Calculated properties

Sb₂Te₃, primary knock-on tellurium atom, tetradymite structure, PKA bonded to 3 Sb, 140-atom supercell at 0 K, r2SCAN+rVV10 lattice constants, recoil direction [0.68 -1 0.32 0.05], 28° off the nearest bond direction, impact parameter 1.2 Å to the Te atom 4.1 Å ahead, single trajectory at a PKA energy of 18.8 eV by r2SCAN molecular dynamics -> distance of the struck atom from its site (at 7.22 fs) 0.38 Å, distance of the struck atom from its site (at 11.5 fs) 0.61 Å, distance of the struck atom from its site (at 15.88 fs) 0.83 Å, distance of the struck atom from its site (at 22.91 fs) 1.16 Å, distance of the struck atom from its site (at 37.41 fs) 1.68 Å, distance of the struck atom from its site (at 54.47 fs) 2.13 Å
N₄Si₃, primary knock-on nitrogen atom, β-Si₃N₄ lattice, threefold-axis site, 3 Si nearest neighbours, 182-atom supercell, 0 K, recoil roughly along a bond, 3° off it, toward that neighbour, 3° from the closest bond direction, 87° from the c axis, line passing 0.1 Å from the Si atom 1.7 Å ahead, one trajectory after a 51.4 eV kick by r2SCAN molecular dynamics -> distance of the struck atom from its site (at 26.03 fs) 1.58 Å, distance of the struck atom from its site (at 39.06 fs) 2.51 Å, distance of the struck atom from its site (at 58.71 fs) 2.61 Å, distance of the struck atom from its site (at 89.22 fs) 2.52 Å, distance of the struck atom from its site (at 130.96 fs) 2.72 Å, distance of the struck atom from its site (at 196.8 fs) 2.89 Å